formula; method; remark; Al-I bond length in the transition state (breaking bond) [Å]; q_Bader(ads) at the TS [e]; E_ZPE(TS) − E_ZPE(IS) [eV]
the reaction Al(C2H5)I* → Al(C2H5)* + I* on Al-terminated θ-CuAl2(001); rev-vdW-DF2; the saddle has no imaginary mode on a rigid slab; 3.74; -0.43; -0.01